[r2SCAN ΔSCF on HSE06 geometries] GaN(0001) with an overlayer of Al2SiO5, N atom (bonded to 3 Ga at 1.90 to 1.92 Å and 1 Al at 2.06 Å; 3.3 Å from the defect's centre; 1.0 Å into the GaN from the interface at the N face (000-1) of GaN) at an N dangling bond (backed by three Ga) with S in place of the N (charge 0; 0.6 Å into the GaN from the interface at the N face (000-1) of GaN) in a stack (remark: atoms' shifts narrowly missed their lab check; one small model of the interface): N 1s chemical shift relative to the same atom in the absence of the defect = -0.05 eV